First-principles data

Q: What does r²SCAN give for Cd7Cr22S40 (space group C2)?
A: The G is 35 GPa and the Young's modulus of elasticity is 92 GPa.

Task: estimate the G0W0@r²SCAN result for RbTlI2Br2 (space group Pnna) (start: r²SCAN).
Answer: minimum direct G0W0 band gap (r2SCAN starting point) 3.76 eV and offset of the smallest direct gap above the band gap in G0W0 starting from r2SCAN 0.00 eV

Q: What does optB86b-vdW give for MgZnScAlS5 (space group P3m1)?
A: The V/N is 20.2 A^3/atom.

Q: What does r²SCAN give for Ba3Ir2O9 (space group R-3c)?
A: The maximum local magnetic moment is 0.96 μB, the μ_0M_s is 0.00 T and the energetic preference for ferromagnetism over the lowest-lying alternative ordering is -78 meV per magnetic atom.